Ba2FeNbO6 (Fm-3m) by MACE-MPA-0 (machine-learned potential) => lowest optical phonon at the zone centre (negative if imaginary) 114.7 cm⁻¹
MoSeTe, ultrathin sheet, uniaxial strain of -3% parallel to the shortest primitive vector by Stillinger-Weber (force field) => energy relative to the unstrained cell 8.832 meV/atom, uniaxial stress, positive in tension -2.786 N/m
InB3P4 (P-43m, #215) by DFT-PBEsol => bulk modulus 125 GPa
Ga4AlP2Bi3 (R3m) by r2SCAN+rVV10 (remark: doubtful: it includes the strain energy of another functional's geometry) => formation energy -0.07 eV per atom
LiInO (P4222, #93), 8 GPa by DFT-r2SCAN => density of states within about 0.4 eV of the Fermi level 0.300 states/eV per atom
TaNbSe5 (Cmcm), at 1 GPa by DFT-r2SCAN => calculated band gap 0.00 eV
MgGeN2 (P3m1, #156), biaxially strained by +3% in the (0001) plane by DFT-PBEsol => volume 12.5 Å³ per atom
CuLiS (P63/mmc, #194), biaxially strained by +3% in the (0001) plane by PET-OMat-S+D3(BJ) (machine-learned potential) (remark: doubtful: it relaxed to a cell whose proportions differ from the given one's by over 8%) => volume 13.9 Å³ per atom